## monoclinic Si3CoPt4 (#12)
PBEsol results
average Si-site bond length (12 nearest neighbors): 2.739 Å

## Cu5Si (C2/m)
r2SCAN results
average Si-site bond length (12 nearest neighbors): 2.532 Å